DFT results

## ordered YIn₁.₅Ga₁.₅P₄ (P3m1)
mTASK results
effective mass of electrons: 0.21 mₑ

## ZnSc₂ZrN₄ (I-4)
r2SCAN meta-GGA results
effective mass of electrons: 5.27 mₑ

## Ag₂WSe₄ (I-42m)
rev-vdW-DF2 results
remark: doubtful
effective mass of electrons: 1.19 mₑ

## Ag₂ZnSiTe₄ (I-42m)
MN15-L results
effective mass of electrons: 0.11 mₑ

## Pb₂AlNbO₆ (P4/mmm)
DFT (PBEsol) results
remark: doubtful
effective mass of electrons: 0.41 mₑ

## Zn₄SeS₃Br₄ (P1)
DFT (PBEsol) results
effective mass of electrons: 0.38 mₑ

## CuTlI₄ (I-4)
DFT (PBEsol) results
effective mass of electrons: 0.20 mₑ

## CsAuCdTe₂ (Cmme)
DFT (PBEsol) results
remark: doubtful
effective mass of electrons: 0.38 mₑ

## Pb₃STeSe (Cmcm)
TPSS results
effective mass of electrons: 0.15 mₑ

## AgPN₂ (I-42d)
DFT-LDA results
effective mass of electrons: 0.50 mₑ

## SrAs₂Se₃S (P1)
MS-PBEl results
effective mass of electrons: 0.33 mₑ

## AgMn₂TlTe₄ (I-42m)
HISS results
effective mass of electrons: 0.20 mₑ

## K₂Cd₂OSe₂ (C2/m)
r2SCAN meta-GGA results
effective mass of electrons: 0.23 mₑ

## Al₂GaPO₇ (Cm)
r2SCAN+D4 results
effective mass of electrons: 0.44 mₑ

## lutetium disilicate (P2₁/c)
r2SCAN meta-GGA results
effective mass of electrons: 0.47 mₑ

## NaBiZr₂O₆ (R3)
MGGAC results
effective mass of electrons: 0.66 mₑ

## Mg3Zn2O5 (R-3m)
r2SCAN meta-GGA results
effective mass of electrons: 0.32 mₑ

## Sc2InAlN4 (P3m1)
TASK results
effective mass of electrons: 0.36 mₑ

## LiLaS2 (R-3m)
PBEsol+D3 results
effective mass of electrons: 0.46 mₑ

## ordered CsBa₀.₇₅Sr₀.₂₅As₀.₅Sb₀.₅ (Fmm2)
DFT (PBEsol) results
effective mass of electrons: 0.25 mₑ

## SrBiSe₃ (C2/m)
r2SCAN meta-GGA results
effective mass of electrons: 0.23 mₑ

## In₂AsPSe₈ (P1)
rVV10 results
remark: doubtful: the gap is so narrow that the bands may be inverted
effective mass of electrons: 0.44 mₑ

## Na₂TlSbSe₄ (I-42m)
DFT-LDA results
effective mass of electrons: 0.77 mₑ

## Na2InGaH4 (Amm2)
TASK results
effective mass of electrons: 0.38 mₑ